First-principles data

hybrid DFT (HSE06) predicts that one Cl atom replacing one O atom in a-InGaZnO4 (at an O site originally bonded to Ga at 1.83 Å, Ga at 1.85 Å, Zn at 1.96 Å) (remark: a learned potential made the glass; not checked against measurements; one site in one model; the ion has left its site, so it's more like an interstitial near a neutral vacancy) has a charge-state transition level (+/-) under the CBM of -0.76 eV.